We ran rev-vdW-DF2 on r2SCAN+rVV10 geometries on the reaction Si-CH3 + HBr → Si-Br + CH4 of one molecule with one Si-CH3 bond in a-SiC:H with 42 at.% H (modeled as Si₄₀C₄₄H₆₀) (at one typical 1.86 Å bond of the attacked SiC4 unit, leaving-group C attached to 3 H and 1 Si, its other bonds at 107°, 113° and 114° to this one) (remark: not checked against measurements; the glass is a bond-switching model) and found that its energy of the molecule beside the bond before it reacts (relative to the free gas and the empty glass) is 0.14 eV. When the N_O–P_Si complex in hafnon (HfSiO₄) (defect charge 0, Cs point symmetry) is calculated with RPBE at r2SCAN's lattice, the bond length N-P (at the defect) is 1.559 Å. When the aqueous cleavage of the Si-B bond of SiF3-BH3⁻ (a cluster model of boron-doped silicon) by F⁻ (explicit solvation by 3 further H2O, 1 mol dm⁻³ etchant, by an associative mechanism) is calculated with DLPNO-CCSD(T)/CBS//B3LYP-D4 plus ωB97M-V/SMD solvation (remark: this method missed its lab check; continuum solvation is poor at so high a charge), the Gibbs energy barrier at 25 °C (largest rise from the reactants or any minimum reached first) is 147.3 kJ/mol and the log10 of the Eyring rate per bond in s⁻¹ (25 °C, 1 mol/L of etchant) is -13.0. When an O atom (bonded to 3 Ga; 3.18 Å from the defect) at an O vacancy (charge 0; the missing O was bonded to 2 In and 1 Ga; nearest metals Ga at 1.4 Å, In at 2.1 Å, In at 2.5 Å, Ga at 2.9 Å and Ga at 3.3 Å) in a-In-Ga-O (cation ratio In:Ga = 1:2) is calculated with r2SCAN (remark: such values missed their lab check; a learned potential made the glass), the quadrupole coupling C_Q of ¹⁷O is 5.85 MHz and the field-gradient asymmetry η is 0.11. We ran r2SCAN on the rearranged defect that replaces one Ti with B in TiSi in Pnma and found that its distance from the B defect atom to the nearest Si site of the perfect lattice is 0.39 Å. We ran ωB97X-D3(BJ) on gaseous Zr(NMe2)3(OSiH3) (name: tris(dimethylamido)(siloxo)zirconium) and found that its Hirshfeld charge on the Zr atom is 0.72 e, its Hirshfeld charge on each dimethylamido ligand is -0.13 e and its Hirshfeld charge on the siloxo ligand is -0.33 e. We ran RPBE on a near-interface As dangling bond backed by Al, Ga and In (one each) in an Al₂O₃ on As-terminated In₀.₅Ga₀.₅As(001) stack (1.1 Å into the In0.5Ga0.5As from interface 1, the upper As-terminated (001) face of In0.5Ga0.5As against Al2O3, total charge 0, reaction: As-H + H2O → As-OH + H2) (remark: one path at one site in one model; an end point may not be fully relaxed; may include a change elsewhere in the stack; not checked against measurements) and found that its energy of the initial state relative to the neutral passivated site alone and H2O in the gas is 0.93 eV. We ran r2SCAN on r2SCAN+rVV10 geometries on an O atom (in C9H17N2O3Zr; bonded to H and O; donating an H bond to O) of the adsorbed product of the step O-Zr(C5H5)(NMe2)2* + O3 → O-Zr(C5H5)(NMe2)(NMeCH2-OOOH)* (earlier: ZrCp(NMe2)3 binds at O-H and loses NMe2 as HNMe2) on α-cristobalite SiO2(101) with 4.9 single silanols per nm² (coverage 0.61 per nm²) (remark: the product may have lower forms; less sure, as electrons probably drifted into a level that the hole pulls down) and found that its Bader charge of O (with the core hole, counting its charge) is -0.40 e and its adsorbate's gain of Bader electrons with the core hole (which overstates the charge transfer) is 0.10. When the reaction SiH2Cl2 → SiH2Cl* + Cl* (dissociative adsorption) on bare α-Al2O3(0001) (1.37 nm² supercell) is calculated with HSE06-D3(BJ)//r2SCAN+rVV10, the computed gap of the thin slab with its surface states (before the step) is 6.16 eV, the highest occupied level of the slab (before the step, relative to vacuum) is -7.44 eV, the lowest unoccupied level of the slab (before the step, relative to vacuum) is -1.28 eV, the computed gap of the thin slab with its surface states (at the transition state) is 5.84 eV and the computed gap of the thin slab with its surface states (with the products adsorbed) is 6.02 eV. We ran r2SCAN-D4/SMD//B3LYP-D4 on the aqueous reaction H10F2N4Si4 (SMILES F[Si]1(F)N[SiH2]N[SiH2]N[SiH2]N1) + H2O → SiF2(OH)(NHSiH2NHSiH2NHSiH2NH2) (undissociated solutes at 1 mol L⁻¹ in pure water, no explicit solvent molecules) (remark: checked against only a few measurements) and found that its Gibbs energy of reaction at 25 °C is -28.4 kJ/mol. We ran r2SCAN on an O atom (bonded to 4 In; 2.77 Å from the defect) at interstitial H (charge -1; as a hydroxyl; nearest metals In at 2.6 Å, Ga at 2.6 Å, In at 2.6 Å, In at 2.6 Å and Ga at 2.9 Å) in amorphous In-Ga-Zn-O (In:Ga:Zn = 3:2:1) (remark: such values missed their lab check; a learned potential made the glass; it may ionize in a larger cell; metals trap two of the electrons, and in HSE06 such forms are almost never as stable as charge +1) and found that its quadrupole coupling C_Q of ¹⁷O is 1.34 MHz and its field-gradient asymmetry η is 0.36. We ran HSE06-D3//r2SCAN+rVV10 on EtSH adsorbed on bare zinc-blende ZnS(110) (non-dissociative adsorption, θ = 0.82 nm⁻²) (remark: the same calculation in r2SCAN+rVV10 missed its lab check) and found that its adsorption energy (negative if bound) is -1.12 eV. We ran HSE06 on As on Ga's site in zinc-blende GaP in F-43m (net spin 0 μB at charge +2 and 1 μB at charge +1) (remark: the same atoms are lower as another defect; such energies were too low in their lab check) and found that its vertical emission energy if radiative (electron capture at charge +2) is 1.22 eV, its vertical photoionization energy (electron release from charge +1) is 1.70 eV, its vertical emission energy if radiative (hole capture at charge +1) is 0.56 eV and its vertical photoionization energy (hole release from charge +2) is 1.04 eV. When the reaction H(g) → H(surface) on monolayer MoS₂ with 8.6 × 10¹⁴ cm⁻² of adsorbed hydrogen (1.40 nm² surface cell) is calculated with RPBE//r2SCAN+rVV10 (remark: not checked against measurements; a rebuilt layer, which a real surface needn't reach; its electronic state is in doubt), the mean reaction energy (from zero up to this coverage) is -1.31 eV. When the gas-phase oxidative addition Ru(CH2CHCHCH2)(CO)2 + CH4 → RuH(CH2CHCHCH2)(CH3)(CO)2 is calculated with transition-state theory with Eckart tunneling on r2SCAN-D4//ωB97X-D3(BJ) (remark: the same calculation in ωB97M-V missed its lab check on rates; may be far slower at low pressure), the log10 of the rate constant in cm³ molecule⁻¹ s⁻¹ (100 °C, high-pressure limit) is -21.8, the log10 of the rate constant in cm³ molecule⁻¹ s⁻¹ (200 °C, high-pressure limit) is -20.0, the log10 of the rate constant in cm³ molecule⁻¹ s⁻¹ (300 °C, high-pressure limit) is -18.8 and the log10 of the rate constant in cm³ molecule⁻¹ s⁻¹ (400 °C, high-pressure limit) is -17.9. When CH₃C* → CH₃* + C* on the (101) facet of θ-CuAl₂, Al/Cu-terminated is calculated with RPBE//rev-vdW-DF2, the activation barrier from the adsorbed reactant is 1.74 eV. We ran LAK on r2SCAN geometries on a Ga atom (bonded to 5 O; 3.27 Å from the defect) at interstitial H (charge -1; as H on metal; nearest metals Ga at 1.6 Å, In at 2.3 Å, Ga at 3.0 Å, In at 3.1 Å and Ga at 3.2 Å) in a-In-Ga-O (cation ratio In:Ga = 1:5) (remark: such values missed their lab check; a learned potential made the glass; usually not the lowest form at this charge; the sign means little, as η is near 1) and found that its quadrupole coupling C_Q of ⁷¹Ga is 10.3 MHz. We ran r2SCAN+rVV10 on PH₃/Re(0001), clean surface (non-dissociative adsorption, θ = 0.95 nm⁻²) (remark: at best metastable, as a reacted form is lower in r2SCAN+rVV10) and found that its deformation energy of the surface is 0.09 eV, its deformation energy of the adsorbate is 0.03 eV, its interaction energy of the deformed adsorbate and surface is -1.81 eV, its nonlocal dispersion term of the adsorption energy is -0.25 eV, its zero-point energy change on adsorption is 0.09 eV and its highest harmonic wavenumber of the adsorbate is 2387 cm-1. We ran PBEsol at r2SCAN's lattice on Se on As's site next to interstitial H in zinc-blende GaAs in F-43m (charge 0, C3v symmetry, local vibrational mode: the highest of 2, mainly a stretch of Ga-H) and found that its harmonic wavenumber (64-site cell, one k-point) is 1597 cm-1. When the aqueous oxidation of the Si-Si bond of Si(OH)3-SiH2F (a cluster model of silicon) by H2O2 (3 further explicit waters, etchant at 1 mol/L, multistep oxidation) is calculated with ωB97M-V/SMD//B3LYP-D4 (remark: this method missed its lab check), the Gibbs energy barrier at 25 °C (largest rise from the reactants or any minimum reached first) is 65.6 kJ/mol, the log10 of the Eyring rate per bond in s⁻¹ (25 °C, 1 mol/L of etchant) is 1.3 and the log10 of the second-order Eyring rate constant per bond in L mol⁻¹ s⁻¹ (25 °C, dilute limit) is 1.3. We ran rev-vdW-DF2 on the band of the Mo-O stretch of O bonded to two Cu and Mo (one mode per cell) at the reacting site after the step MoO2Cl2 → MoO2Cl* + Cl* on clean Cu(110) surface (cell area 1.1 nm²) (remark: such values missed their lab check in r2SCAN+rVV10; the product may have lower forms) and found that its harmonic wavenumber is 723 cm-1. We ran r2SCAN on palladium diffusion via vacancies in MoC in P6̄m2 (Mo-site substitutional–vacancy pair, vacancy also on the Mo site) (remark: not checked against measurements; activation energies built on it missed their lab check) and found that its migration barrier (within the (001) plane) is 3.16 eV, its upper bound on the migration barrier (in all three dimensions) is 3.52 eV and its top of the highest hop in which the guest moves (above the lowest guest-vacancy pair) is 2.92 eV. We ran harmonic transition-state theory on optB88-vdW//rev-vdW-DF2 on the N₂H₄* → 2 NH₂* step on Mo(110) bearing an adlayer of 1.7 C₆H₆/nm² (surface cell area 1.75 nm²) (remark: the same calculation in rev-vdW-DF2 missed its lab check on clean surfaces' barriers; any barrier to entering the layer is left out) and found that its log10 of the reaction probability per collision from the gas (300 °C, if the layer doesn't block it) is 0.0. We ran PBEsol ΔSCF on r2SCAN geometries on a Hf atom (bonded to 4 O at 1.96 to 2.47 Å, 1 Cl at 2.95 Å, 1 Al at 2.99 Å and 1 Ti at 3.24 Å; bonded to the added Cl; 2.6 Å into the monoclinic HfO2(001) from the electrode's outer plane) at Cl on O's site (2.2 Å into the monoclinic HfO2(001) from the electrode's outer plane) in a stack of monoclinic HfO₂(001) film with Ti₃AlC(001) top and bottom electrodes (remark: atoms' shifts narrowly missed their lab check; one small model of the interface; the stack's own moments are left out; without the defect, a final state screened by an electron from the metal, up to 1 eV under the poorly screened one; a final state screened by an electron from the metal, up to 1 eV under the poorly screened one; the frozen core made Hf's shifts 21% too large in test molecules) and found that its core-level Hf 4f binding-energy shift (relative to the same atom without the defect) is -0.11 eV, its initial-state part of the Hf 4f shift (relative to the same atom without the defect) is -0.01 eV and its final-state (screening) part of the Hf 4f shift (relative to the same atom without the defect) is -0.10 eV.